Computed values

formula	symmetry	system	method	remark	shortest N–Ge bond length, q = +1 [Å]	displacement of N from the lattice site in charge state +1 [Å]
ordered GeSe<sub>0.25</sub>S<sub>0.75</sub>	No. 2	N incorporated on the S sublattice (N<sub>S</sub>), ordered compound, not a random alloy, Wyckoff site 2i, 3 × Ge at d<sub>avg</sub> = 2.44 Å	DFT-HSE06	this charge state isn't settled	1.91	0.55